Relaxed structures from a DFT study of one impact of a neutral 50 eV Ar atom on Mo(110), with half a layer of O in threefold hollows (2×1); incident along the normal, aimed at a point 0.1 Å from the highest Mo atom, on a line that passes 1.77 Å from O 1.1 Å above the top and 1.78 Å from O 1.1 Å above the top

They can include metastable forms, forms that only their symmetry keeps from distorting, and reference structures, such as a clean host or a free molecule. Many lattices were held, and may come from another functional. Learned potentials proposed many of the starting structures, and made any amorphous part.

A slab after an impact (130 Mo and 13 O atoms), relaxed in r2SCAN with the first 26 atoms held:
143
Lattice="-9.076 10.2683 0 -6.3532 -12.8354 0 0 0 24" pbc="T T F"
Mo -9.076 -8.985 2
Mo -6.353 -8.985 2
Mo -9.984 -6.418 2
Mo -7.261 -6.418 2
Mo -4.538 -6.418 2
Mo -13.614 -3.851 2
Mo -10.891 -3.851 2
Mo -8.168 -3.851 2
Mo -5.446 -3.851 2
Mo -2.723 -3.851 2
Mo -14.522 -1.284 2
Mo -11.799 -1.284 2
Mo -9.076 -1.284 2
Mo -6.353 -1.284 2
Mo -3.63 -1.284 2
Mo -0.908 -1.284 2
Mo -12.706 1.284 2
Mo -9.984 1.284 2
Mo -7.261 1.283 2
Mo -4.538 1.283 2
Mo -1.815 1.283 2
Mo -10.891 3.851 2
Mo -8.168 3.851 2
Mo -5.446 3.851 2
Mo -9.076 6.418 2
Mo -6.353 6.418 2
Mo -7.262 -10.264 4.117
Mo -8.168 -7.703 4.126
Mo -5.444 -7.699 4.122
Mo -11.794 -5.139 4.117
Mo -9.075 -5.139 4.123
Mo -6.354 -5.136 4.118
Mo -3.629 -5.131 4.119
Mo -12.7 -2.571 4.117
Mo -9.98 -2.568 4.116
Mo -7.257 -2.571 4.123
Mo -4.537 -2.564 4.12
Mo -1.815 -2.571 4.12
Mo -13.614 -0.003 4.121
Mo -10.884 0.003 4.114
Mo -8.163 -0.004 4.124
Mo -5.445 -0.002 4.12
Mo -2.724 -0.001 4.125
Mo -0.002 0.001 4.11
Mo -11.799 2.564 4.113
Mo -9.073 2.565 4.12
Mo -6.349 2.566 4.122
Mo -3.629 2.563 4.127
Mo -9.982 5.127 4.12
Mo -7.257 5.135 4.118
Mo -4.534 5.13 4.121
Mo -8.169 7.701 4.116
Mo -13.617 -3.843 6.345
Mo -14.528 -1.275 6.345
Mo -9.085 -8.987 6.367
Mo -6.37 -8.987 6.37
Mo -9.985 -6.424 6.369
Mo -7.265 -6.411 6.377
Mo -4.54 -6.425 6.358
Mo -10.884 -3.864 6.361
Mo -5.443 -3.861 6.373
Mo -8.167 -3.838 6.366
Mo -2.733 -3.85 6.351
Mo -11.796 -1.291 6.357
Mo -9.08 -1.274 6.361
Mo -6.346 -1.282 6.371
Mo -3.639 -1.28 6.363
Mo -0.91 -1.289 6.376
Mo -12.702 1.286 6.36
Mo -9.99 1.291 6.36
Mo -7.256 1.275 6.367
Mo -4.538 1.295 6.381
Mo -1.82 1.272 6.379
Mo -8.164 3.835 6.369
Mo -10.895 3.867 6.362
Mo -5.444 3.856 6.378
Mo -9.074 6.412 6.364
Mo -6.353 6.419 6.364
Mo -12.717 -2.54 8.547
Mo -7.292 -10.239 8.613
Mo -8.199 -7.666 8.631
Mo -5.462 -7.689 8.601
Mo -11.83 -5.108 8.599
Mo -9.097 -5.118 8.641
Mo -6.372 -5.113 8.587
Mo -3.643 -5.129 8.641
Mo -15.419 -2.571 8.604
Mo -9.996 -2.552 8.626
Mo -4.552 -2.562 8.625
Mo -1.826 -2.56 8.598
Mo -7.286 -2.549 8.582
Mo -13.638 -0.002 8.577
Mo -10.895 0.013 8.63
Mo -8.18 0.018 8.586
Mo -5.462 0.005 8.641
Mo -2.731 0.019 8.639
Mo -11.82 2.569 8.631
Mo -9.088 2.583 8.584
Mo -3.647 2.585 8.634
Mo -10.011 5.132 8.57
Mo -7.276 5.147 8.634
Mo -4.563 5.151 8.623
Mo -8.158 7.691 8.594
Mo -6.375 2.578 8.653
Mo -6.332 -8.999 10.729
Mo -11.034 -3.747 10.748
Mo -0.921 -1.309 10.716
Mo -14.506 -1.249 10.69
Mo -7.255 -6.455 10.811
Mo -10.1 -6.385 10.797
Mo -4.615 -6.331 10.795
Mo -8.142 -3.884 10.846
Mo -2.705 -3.907 10.841
Mo -13.613 -3.792 10.821
Mo -5.556 -3.767 10.762
Mo -9.046 -1.308 10.842
Mo -11.894 -1.201 10.785
Mo -6.42 -1.159 10.769
Mo -9.973 1.247 10.837
Mo -1.82 1.231 10.827
Mo -12.779 1.373 10.767
Mo -7.352 1.387 10.807
Mo -10.866 3.818 10.846
Mo -8.284 3.941 10.777
Mo -5.505 3.916 10.845
Mo -9.168 6.451 10.769
Mo -9.167 -8.988 10.877
Mo -3.605 -1.335 10.909
Mo -4.579 1.328 10.879
Mo -6.365 6.474 10.873
O -9.588 -2.953 11.943
O -7.626 -8.113 11.964
O -8.689 -5.533 11.953
O -3.218 -5.517 11.989
O -4.135 -2.992 11.979
O -10.481 -0.379 11.974
O -5.022 -0.369 11.998
O -2.132 -0.412 12.007
O -11.369 2.199 11.984
O -3.107 2.204 12.03
O -5.975 2.28 12.002
O -6.896 4.854 11.993
O -7.92 7.523 11.97
